trigonal MoO2V in P-3m1, #164, (10-10) surface, 7.1 Å thick film by PBE (remark: doubtful) → calculated band gap 0.00 eV
ZrTiO4 in C2/m by SevenNet-l3i5 (machine-learned potential) → volume 13.8 Å³ per atom
monoclinic AlGaIn2O6 in Cm, #8, neutral Al-on-In antisite (4-fold site), 30-atom host supercell, chemical potentials taken from the elemental phases by PBEsol (remark: doubtful: it includes the strain energy of another functional's geometry) → formation energy -3.91 eV
trigonal C2GeSi6Sn3 in P3, #143 by PBE → hole mass (harmonic mean over directions) 0.332 m_e
tetragonal AsNbSi in P4/nmm, #129, (100) surface, 5.2 Å thick film by MACE-MPA-0 (machine-learned potential) → surface energy 1.89 J/m²
trigonal Al3As2Sb in P3m1, #156, (11-20) surface, 8.3 Å thick film by PBEsol → ionization energy 5.13 eV
rhombohedral Ba2N in R-3m, #166, (11-20) surface, 5.9 Å thick film by AM05 (remark: doubtful: it includes the strain energy of another functional's geometry) → surface energy 0.55 J/m²
monoclinic BS3Tl in P2_1/c, #14, (010) surface, 17.6 Å thick film by r²SCAN → electron affinity 2.78 eV
monoclinic Co6Ir in C2/m, #12, (100) surface, 8.2 Å thick film by PBEsol → magnetic moment 1.50 μB per atom
monoclinic Mo3S4Se3TeW in Pm, #6 by LDA → hole mass (harmonic mean over directions) 0.998 m_e
tetragonal WSi2 in I4/mmm, (110) surface, 20.4 Å film by PET-MAD-S 1.6 (machine-learned potential) → surface energy 2.24 J/m²
rhombohedral Br3F3Sc2 in R3, #146, two-dimensional (2D) nanosheet, 5 monolayers by PBE0+D3(BJ) (remark: doubtful: the step to a band edge, which was taken from another method's bands, may not hold here) → calculated band gap 1.70 eV
NbSiC2 in P3m1, P substituting for Si (site 1 of 3), 1 in 9 by PBE → density of states within about 0.4 eV of the Fermi level 0.379 states/eV per atom
orthorhombic TiW7 in Cmmm, #65, (010) surface, 6.7 Å thick film by r²SCAN → mean distance to the nearest neighbour 2.693 Å, distance between the film's outermost nuclei 4.613 Å, shortest distance between two atoms 2.670 Å
orthorhombic MoNbW2 in Imm2, #44, (010) surface, 6.8 Å thick film by PBEsol (remark: doubtful: it includes the strain energy of another functional's geometry) → surface energy 3.33 J/m²
NiTe in R-3m, sheet, 3 layers by LDA → density of states within about 0.2 eV of the Fermi level 0.677 states/eV per atom